DFT results

Crystal  Space group  System  Functional  Result
Fe-Co-Ni compound Fe6Co5Ni  Pmmm  -  vdW-DF  DOS within ~0.4 eV of E_F 0.857 states/eV per atom; spin polarization near E_F -64.93 %; maximum local spin moment 2.741 μ_B
Ca-Mg-Mn compound CaMg14Mn  Amm2  -  DFT (LDA)  DOS within ~0.4 eV of E_F 0.531 states/eV per atom; spin polarization near E_F -19.53 %; maximum local spin moment 3.843 μ_B
ZrTi3N4  Pm-3m  Hf substituting for Zr, 1 in 4  vdW-DF-cx  DOS within ~0.4 eV of E_F 0.420 states/eV per atom
NbWSe3Te  Pm  -  LDA+SOC  DOS within ~0.4 eV of E_F 0.434 states/eV per atom
tungsten molybdenum nitride (W2MoN3)  P-6m2  neutral V_Mo, periodic cell with 24 atoms  DFT-PBEsol  DOS within ~0.4 eV of E_F 0.439 states/eV per atom
tantalum niobium vanadium nitride (Ta2NbVN4)  P3m1  W_Nb (site 2 of 2), dopant: W, 25%  DFT-r2SCAN  DOS within ~0.4 eV of E_F 0.272 states/eV per atom
SnZnAsSb  R3m  neutral V_Sb, periodic cell with 28 atoms  DFT-PBE  DOS within ~0.4 eV of E_F 0.232 states/eV per atom
Zr-Ir compound Zr2Ir  I4/mcm  -  LAK  DOS within ~0.4 eV of E_F 0.943 states/eV per atom